First-principles data

Q: What does DD-RSH-CAM give for a vacancy on the In sublattice (V(In)) in cubic InIrZrMg (No. 216)?
A: The transition level above valence band (0/-1) is 0.00 eV, the transition level below conduction band (0/-1) is 0.91 eV, the transition level above valence band (-1/-2) is 0.03 eV, the transition level below conduction band (-1/-2) is 0.88 eV, the transition level above valence band (-2/-3) is 0.07 eV and the transition level below conduction band (-2/-3) is 0.84 eV.

Q: What does r2SCAN with HSE06 band edges give for antisite Zn on the In sublattice (Zn(In)) in triclinic InZn₃AgS₅ (No. 1) (site 1a at 0.5 0.74 0.2, in the growth that favours it most) (remark: further charges may be stable)?
A: The formation energy with Fermi level in mid gap is 0.11 eV.

Task: estimate the r2SCAN+rVV10 with HSE06 band edges result for a vacancy on the Te sublattice (V(Te)) in orthorhombic CdMgTe₂ (No. 26) (site 2a at 0 0.16 0.63) (remark: further charges may be stable).
Answer: transition level above valence band (+2/0) 1.06 eV, transition level below conduction band (+2/0) 1.35 eV, transition level above valence band (0/-2) 2.13 eV and transition level below conduction band (0/-2) 0.29 eV

Task: estimate the r²SCAN result for K2NiF4-type MoSr₂O₄.
Answer: volume 14.2 Å³ per atom

Task: estimate the r2SCAN with HSE06 band edges result for a Li-for-Zn substitution (Li(Zn)) in cubic Ti₃Zn₂O₈ (No. 212).
Answer: unpaired electrons (charge +2) 1, unpaired electrons (charge +1) 0.00 and unpaired electrons (charge -1) 0.00

Task: estimate the r2SCAN with HSE06 band edges result for a Zr-for-Sc substitution (Zr(Sc)) in 2H-copper scandium oxide (No. 194) (in the growth that favours it most).
Answer: formation energy with Fermi level at valence band top (charge +1) -0.26 eV, formation energy with Fermi level at valence band top (charge 0) 2.33 eV and formation energy with Fermi level at valence band top (charge -1) 4.70 eV

Task: estimate the r2SCAN+U result for the (100) face of monoclinic V₂CrRbO₇ (No. 13) (terminated by a half layer of Rb over O, from the bulk band edges).
Answer: ionization energy 3.95 eV

Q: What does r²SCAN give for the (10-10) face of 2H-copper indium oxide (terminated by CuO₂ over 2 In)?
A: The outer atoms move out from slab middle (Cu) is -0.12 Å and the outer atoms move out from slab middle (O) is -0.03 Å.

Task: estimate the r²SCAN result for the complex formed by a Ga-for-Si substitution and a Ge-for-Si substitution (Ga(Si)–Ge(Si)) in 4H-silicon carbide (No. 186) (remark: Ga_Si–Ge_Si(+1) may not be converged; at or just beyond a band edge in HSE06).
Answer: transition level above valence band (+1/0) -0.16 eV

Task: estimate the r²SCAN result for an isolated P solute atom in cubic Ti₃Sb (No. 223) (remark: it replaces Sb; with a chemical potential of -1.78 eV for the replaced atom).
Answer: heat of solution from its element -2.08 eV

Task: estimate the r2SCAN with HSE06 band edges result for a native Y interstitial (Yᵢ) in orthorhombic ScY₃O₆ (No. 36) (remark: further charges may be stable).
Answer: unpaired electrons (charge +3) 0.00, unpaired electrons (charge +2) 1 and unpaired electrons (charge +1) 0.00

Task: estimate the r²SCAN result for the (001) surface of Sr2Au4Ge3Si (P-4m2) (ending in half a plane of Au over Ge).
Answer: tensile surface stress averaged over directions 0.0 N/m